Simulation summary

Pd2Si [I4/mmm] / MACE-MPA-0 (machine-learned potential) (remark: doubtful) / E_form -0.6 eV/atom; vs experiment: Pd2Si (P-62m): formation enthalpy = -240.2 kJ/mol
L12 TiPd3, in the unit cell of FePd3 / PBEsol (remark: doubtful) / mean density of states in a window of roughly ±0.2 eV centred on EF 0.299 states/eV per atom